According to HSE06 hybrid DFT, H interstitial inside the layer of free-standing monolayer 2H-MoTe2 has a highest stable charge of 1 e and a lowest stable charge of -1 e.